First-principles data

## model native CuO_x surface (Cu<sub>2</sub>O(100), 5.6 bridge-bonded OH per nm²) relative to a model SiOCH surface (methylated amorphous SiO<sub>2</sub>, 2.8 Si-CH<sub>3</sub> and 1.4 OH per nm²), initial uptake of bis(ethylcyclopentadienyl)ruthenium after the inhibitor aniline (100 Pa; a full layer wherever it stays), under 10 Pa of precursor
transition-state theory on optB88-vdW//r2SCAN+rVV10 (no better than guessing on published processes) results
remark: r2SCAN+rVV10 missed its lab check on sticking probabilities; first steps on ideal surfaces, not a film's selectivity; one patch of a glass that a learned potential made; the slab may have a lower form; this approach missed its lab check on selectivity; uptake on SiOCH is rough; uptake on oxidised Cu is rough
log10 of the uptake rate on oxidised Cu over that on SiOCH (250 °C): -15.5
log10 of the uptake rate on oxidised Cu over that on SiOCH (350 °C): -13.7

## bare Mo(110) surface, MoCl5 adsorbed on a full inhibitor layer of aniline (bound by aniline → C6H6N* + ½ H2; 2.6 per nm²), less one molecule per cell,, in-plane cell area 1.54 nm², pressure of the gas 10 Pa
transition-state theory on rev-vdW-DF2//r2SCAN+rVV10 results
remark: not checked against measurements; with estimated vibrations
log10 of the equilibrium fractional coverage by the intact molecule, ignoring reactions (400 °C): 0.0

## aqueous half-reaction [CrCl(H2O)5]²⁺ + e⁻ ⇌ [CrCl(H2O)4]⁺ + H2O
ωB97M-V/C-PCM//B3LYP-D4 with no outer waters and a literature proton hydration energy results
remark: the same calculation in ωB97M-V/SMD missed its lab check
standard reduction potential vs SHE: 0.70 V

## zinc-blende BP [F-43m, cubic], Ni substituting for B
DFT-r2SCAN results
Bader charge of the Ni atom (defect charge +1): 0.08 e
Bader charge of the Ni atom (defect charge 0): 0.04 e
Bader charge of the Ni atom (defect charge -2): -0.09 e

## Ta-substituted 2H-MoS<sub>2</sub> (P63/mmc, 4.17% of Mo replaced, N_Ta = 7.7×10²⁰ cm⁻³), neutral dopants periodically arranged in the layered bulk, cell fixed to the undoped r2SCAN+rVV10 one, spin-orbit interaction omitted
TASK on r2SCAN+rVV10 geometries results
remark: the same calculation in HSE06 missed its lab check; the band edge that is followed isn't the host's outermost in this method
calculated change in the band gap on doping (between the host-like band edges): -0.054 eV

## H_i defect in amorphous In-Ga-Zn oxide, cation ratio In:Ga:Zn = 1:3:2, model 6 (168 atoms/cell), Fermi level at E<sub>C</sub>, reservoir ½H<sub>2</sub>
DFT-HSE06 results
remark: a learned potential made the glass; the activation energy is too high, to judge by measurements
lowest formation energy plus long-range migration barrier (charge +1): 0.71 eV

## C-doped Janus 2H-WSSe monolayer, C on the Se sublattice, free-standing
r2SCAN+rVV10 results
most stable charge with Fermi level in mid gap: 0.00 e

## the aqueous cleavage of the Si-C bond of Si(OH)3-CH2OH (a cluster model of a low-k film, as made or after a plasma) by HF, 3 further explicit waters, etchant at 1 mol/L, associative path
PBE0-D3(BJ)/SMD//B3LYP-D4 results
remark: this method missed its lab check
Gibbs energy of the reactant complex relative to the separated reactants (25 °C): 13.8 kJ/mol
Gibbs energy of the first transition state relative to the separated reactants (Si-F forms and 3 H transfers, 25 °C): 60.5 kJ/mol
Gibbs energy of the intermediate relative to the separated reactants (adduct, 25 °C): 19.6 kJ/mol
Gibbs energy of the second transition state relative to the separated reactants (Si-C breaks and 4 H transfers, 25 °C): 147.4 kJ/mol
Gibbs energy of the product complex relative to the separated reactants (25 °C): -112.9 kJ/mol